Computed values

Within r2SCAN+rVV10, a free-standing (011) film of 8 cation layers cut from polar orthorhombic (Pca21) ZrO2 (polar axis c, with 1 × (O²⁻ added on the positive face and O²⁻ taken off on the negative face) per 38 Å² cell) (remark: not checked against measurements; includes the effect of the field from its faces' net charge; it may have no barrier to the lower form; only metastable) is found to have an excess energy per surface area (mean of both faces, relative to the crystal) of 1.927 J/m², an energy relative to the bulk monoclinic (P21/c) phase of 603.5 meV per cation and an energy above the lowest structure found for this film of 53 meV per cation.
Within PBEsol on r2SCAN+rVV10 geometries, a free-standing (011) film of 8 cation layers cut from polar orthorhombic (Pca21) Hf0.5Zr0.5O2 (polar axis c, Hf and Zr in alternate planes, with 1 HF taken up on each face per 37 Å² cell) (remark: not checked against measurements; includes the effect of the field from its faces' net charge; it may have no barrier to the lower form; only metastable) is found to have an excess energy per surface area (mean of both faces, relative to the crystal and free HF at 0 K) of 0.639 J/m² and an energy relative to the bulk monoclinic (P21/c) phase and free HF at 0 K of 242.0 meV per cation.
a free-standing (101) film of 8 cation layers cut from polar orthorhombic (Pca21) HfO2 (polar axis c, with 3 × (O replaced by 2 F) on each face per 36 Å² cell) was studied in PBEsol on r2SCAN+rVV10 geometries (remark: not checked against measurements; includes the effect of the field from its faces' net charge; it may have no barrier to the lower form; only metastable), where its excess energy per surface area (mean of both faces, relative to the crystal and free HF and H2O at 0 K) equals -0.621 J/m², its energy relative to the bulk monoclinic (P21/c) phase and free HF and H2O at 0 K equals -116.4 meV per cation and its energy change from the bare film (per O replaced by 2 F, taking up HF and giving off H2O, negative if favorable) equals -1.962 eV.